Computed values

1. ZrNi2ZnO5 (Cmcm, #63): r2SCAN+U average volume per atom 10.8 Å³/atom
2. (110)-oriented AlFeMn2Ti2 surface (Cmcm, #63): r²SCAN surface formation energy 2.10 J m⁻²
3. ZrP2S6 (P4_2/m, #84): r²SCAN enthalpy of formation -0.80 eV/atom
4. Y5Si2 (C2/m, #12): r²SCAN mass density 4.36 g/cm³, formation energy with respect to competing phases 44 meV atom⁻¹, energy of cohesion 4.83 eV/atom, DOS(EF) 0.64 per eV per atom